Formula; Symmetry; Theory; Computed band gap [eV]
tetragonal Rb2TaBr6; I4/mmm, #139; r2SCAN+rVV10; 0.36
tetragonal CsGa4As3Se2; P-4m2, #115; r2SCAN+rVV10; 1.09
triclinic LiMn2AsO6; P1, #1; r2SCAN+U; 1.64
trigonal Eu(OH)Cl; P3m1, #156; r2SCAN+rVV10; 0.32